Computed values

Formula; Symmetry; System; Functional; Remark; Result
PdPtGeSi; Pm, monoclinic; (1,1) superlattice; DFT (r2SCAN); -; "Pt–neighbour distance averaged over the 10 closest atoms 2.709 Å; Pd–neighbour distance averaged over the 10 closest atoms 2.712 Å"
InGaS2; -; sheet, two layers, parallel, S over Ga; PET-MAD-S 1.6+D3(BJ) (machine-learned potential); -; interlayer binding energy Eb of the two sheets 0.300 J/m2
barium strontium titanium oxide BaSrTi₂O₆; P4/mmm, tetragonal; (1,1) superlattice; DFT (r2SCAN); -; CBM effective mass 0.62 m0
AlInGa4P6; P3m1; 1 + 1 superlattice; DFT-PBEsol; doubtful; CBM effective mass 0.40 m0
Zr₂S₂SeTe; Cm, monoclinic; -; DFT (r2SCAN); -; electronic density of states near the Fermi level (within about 0.4 eV) 0.188 states/eV per atom
PbI2; -; sheet; HSE03; -; E_vac − E_CBM 3.62 eV
scandium aluminum gallium nitride Sc₄AlGaN₆; Pmmn, orthorhombic; (2,2) superlattice; DFT-PBEsol; doubtful: it includes the strain energy of another functional's geometry; heat of formation -1.56 eV/atom
Mn₂Fe₂Pt₂CoNi; Pc, monoclinic; (2,2) superlattice; DFT-PBEsol; -; total magnetic moment per atom 1.74 Bohr magnetons per atom
FeCo₂BSn; P4/mmm, tetragonal; -; PET-OMat-S (machine-learned potential); -; "modulus of rigidity (Hill average) 91.10 GPa; Young's modulus E in the Hill approximation 232.6 GPa; second-order elastic constant C11 366.1 GPa; second-order elastic constant C12 80.56 GPa; second-order elastic constant C13 78.07 GPa; second-order elastic constant C33 356.5 GPa"
PbSnSTe; R3m, rhombohedral; -; DFT (r2SCAN); -; mean atomic volume 29.4 A^3/atom
SrPbBiTaO6; Cm; 1 + 1 superlattice; DFT-PBE; -; calculated band gap 2.07 eV
iron manganese boride FeMnB₂; Pmc2₁, orthorhombic; -; DFT-PBEsol; -; mean atomic volume 8.0 A^3/atom
YNiO3; P63/mmc; -; DFT (LDA); -; mean atomic volume 11.4 A^3/atom
intermetallic CoMn; P6̄m2, hexagonal; -; DFT-PBEsol; -; heat of formation -0.03 eV/atom
bismuth sulfide Bi₂S₃; -; freestanding sheet; PBE+D3(BJ); -; ionization potential (IP) 6.42 eV
hafnium zirconium molybdenum carbide HfZr₂MoC₄; Cm, monoclinic; -; optB88-vdW; -; heat of formation -0.37 eV/atom